Computed values

| crystal | system | functional | remark | intensity-weighted mean harmonic frequency [1/cm] |
|---|---|---|---|---|
| OH-terminated α-cristobalite SiO2(101) with 4.9 single Si-OH groups per nm² | band of the antisymmetric deformation of CH3 bonded to C (8 modes per cell) at the reacting site after the step O-SiMe3* + [AlMe2(OiPr)]2 → O-Al2Me3(OiPr)2* + SiMe4 (earlier: SiMe3(NMe2) binds at O-H and loses NMe2 as HNMe2), 1.6 nm² surface cell | GGA-PBEsol | such values missed their lab check in r2SCAN+rVV10; the product may have lower forms | 1423 |